Simulation summary

At the ωB97X-D3(BJ) level, gaseous SnMe2Br (name: bromodimethyltin) shows a Sn(center)–C(ligand) distance of 2.149 Å, a Sn–Br distance of 2.493 Å, a bond angle ∠(Br–Sn–C) of 104 deg and a C–Sn–C angle of 111 deg.